{"compound": "(101)-oriented alpha-cristobalite SiO₂ with 4.9 Q3 Si-OH surface sites per nm²", "system": "band of the twist of CH2 bonded to two C (the lower in wavenumber of 2 such; one mode per cell) at the reacting site after the step Ru(chd)(CO)3 → Ru(chd)(CO)2* + CO (chd = 1,3-cyclohexadiene), 1.6 nm² cell", "method": "PBEsol", "remark": "such values missed their lab check in r2SCAN+rVV10; the product may have lower forms", "vibrational frequency in the harmonic approximation [cm-1]": 1156}